GaCl₂(OH₂) + Cl⁺ dissociation channel of isolated GaCl₃(OH₂)⁺ by ωB97M-V//ωB97X-D3(BJ) (remark: not checked against measurements) -> D(0 K) 6.85 eV